Simulation summary

cubic Sc2O3 [Ia-3], Fe migration by the vacancy mechanism, path: the lowest for long-range travel, on Sc's site, paired with a vacancy of Sc, charge -3 / hybrid DFT (HSE06) (remark: a rival form or path lies close; the supercell may bias an open shell's anisotropy; not checked against measurements) / biaxial strain sensitivity of the activation energy for migration, (001) plane, tension positive, signed minimum over orientations: -37 meV/% / strain derivative of the migration barrier for biaxial strain in the (001) plane (tensile positive), maximum over orientations: 125 meV/% / (∂E_m/∂ε)_min over orientations, uniaxial stress along [110], tension positive: -56 meV/% / highest change in migration barrier per unit tensile strain over all orientations, uniaxial stress along [110]: 96 meV/%